Computed values

According to HSE06 on r2SCAN+rVV10 geometries, a free-standing (101)-cut membrane of rutile-structured TiO$_{2}$ (P42/mnm) comprising 3 cationic layers (clean surface) (remark: not checked against measurements; these methods wrongly put other TiO2 phases below rutile) has a total energy referenced to the bulk rutile structure (space group P42/mnm) of 664.4 meV per cation.